{"formula": "m-HfO2", "case": "zirconium-tantalum pair (Zr_Hf–Ta_Hf), charge -1, spin 1, about C1 symmetry, nucleus: Ta with 7 O at 2.10 to 2.26 Å, part of the defect and with the most spin", "xc": "r²SCAN on HSE06 geometries", "remark": "transition-metal guests' couplings missed their lab check; the orbital term is left out, and may be large; the isotropic part lacks core polarization; in a test radical the isotropic part was over 25% off the all-electron value", "axial component b of the ¹⁸¹Ta hyperfine tensor (A∥ = A_iso + 2b) [MHz]": -15.9}
{"formula": "HfZrO4", "sg": "Pc", "case": "Si on Hf's site next to Ta on Hf's site, polar orthorhombic phase, Hf and Zr in alternate (001) planes, charge 0, spin 1/2, about C1 symmetry, nucleus: Ta with 7 O at 1.95 to 2.39 Å, part of the defect and with the most spin", "xc": "r²SCAN on HSE06 geometries", "remark": "transition-metal guests' couplings missed their lab check; this charge is never the stable one; the orbital term is left out, and may be large; the isotropic part lacks core polarization; in a test radical the isotropic part was over 25% off the all-electron value", "axial component b of the ¹⁸¹Ta hyperfine tensor (A∥ = A_iso + 2b) [MHz]": -59.0}